Simulation summary

cesium scandium molybdate (CsScMo₂O₈) (space group P3̄m1), under uniaxial strain of +1% in the [11̄00] direction by HSEsol → theoretical smallest direct gap 5.069 eV
NiRuGeSi (space group Pm), biaxial ε∥ = -3%, (001) plane by r²SCAN → density of states within about 0.2 eV of the Fermi level 0.282 states/eV per atom
Co3Ir2Si10 (space group C2/m) by MACE-MPA-0 (machine-learned potential) → formation energy -0.5 eV per atom
Zn₂HgCd₃S₆ (space group P3m1) by Stillinger-Weber (force field) → elastic constant C44 31.55 GPa, Poisson's ratio (Hill average) 0.291, longitudinal speed of sound in a polycrystal 4.910 km/s, transverse speed of sound in a polycrystal 2.664 km/s, elastic Debye temperature 310.9 K